Simulation summary

Task: estimate the LAK on r2SCAN geometries result for a Ga atom (bonded to 5 O; to 4 O without the defect; 3.71 Å from the defect) at an O vacancy holding one H (charge +1; as H on metal; the missing O was bonded to 2 Ga and 1 Zn; nearest metals Zn at 2.0 Å, Ga at 2.5 Å, Ga at 3.3 Å, In at 3.6 Å and In at 3.7 Å) in InGaZnO4 (amorphous, low density, 4.75 g/cm³) (remark: such values missed their lab check; a learned potential made the glass; includes a lasting rearrangement of the glass; the sign means little, as η is near 1).
Answer: ⁷¹Ga quadrupolar coupling constant C_Q -20.9 MHz